With DFT-r2SCAN, we obtain for an In atom (bonded to 4 O and 1 H; to 5 O without the defect; 1.94 Å from the defect) at an O vacancy holding one H (charge +1; as H on metal; the missing O was bonded to 2 In and 2 Zn; nearest metals Zn at 2.0 Å, In at 2.1 Å, In at 2.4 Å, Zn at 2.6 Å and Zn at 3.1 Å) in amorphous In-Ga-Zn oxide (In:Ga:Zn = 3:1:1) (remark: such values missed their lab check, which had only other elements; a learned potential made the glass) a QCC C_Q for In-115 of -277 MHz and a η_Q of 0.49. Calculations on an In atom (bonded to 6 O; to 7 O without the defect; 3.65 Å from the defect) at interstitial H (charge -1; as a hydroxyl; nearest metals Zn at 2.3 Å, Ga at 2.4 Å, Zn at 2.6 Å, Ga at 2.7 Å and Zn at 2.7 Å) in amorphous InGaZnO4 with LAK on r2SCAN geometries (remark: such values missed their lab check, which had only other elements; a learned potential made the glass; the structure isn't a minimum in HSE06; it may ionize in a larger cell; metals trap two of the electrons, and in HSE06 such forms are almost never as stable as charge +1; includes a lasting rearrangement of the glass) yield a QCC C_Q for In-115 of 250 MHz. Calculations on an In atom (neighbours O at 2.04, 2.07, 2.12, 2.15 and 2.18 Å; nearest metal In at 3.14 Å; 2.37 Å from the defect) at an O vacancy (charge +2; the missing O was bonded to 2 In and 1 Ga; nearest metals In at 2.4 Å, Ga at 2.6 Å, Ga at 2.8 Å, In at 3.0 Å and Ga at 3.2 Å) in amorphous mixed oxide of indium, gallium and zinc in the atomic proportions 1:2:1 with LAK on r2SCAN geometries (remark: such values missed their lab check, which had only other elements; a learned potential made the glass) yield a QCC C_Q for In-115 of -192 MHz and a η_Q of 0.83. With DFT-r2SCAN, we obtain for an In atom (bonded to 6 O; 3.95 Å from the defect) at interstitial H (charge +1; as a hydroxyl; nearest metals Zn at 2.5 Å, In at 2.6 Å, In at 2.7 Å, In at 2.9 Å and In at 3.2 Å) in amorphous mixed oxide of indium, gallium and zinc in the atomic proportions 2:1:1 (remark: such values missed their lab check, which had only other elements; a learned potential made the glass; the sign means little, as η is near 1) a QCC C_Q for In-115 of -217 MHz and a η_Q of 0.93.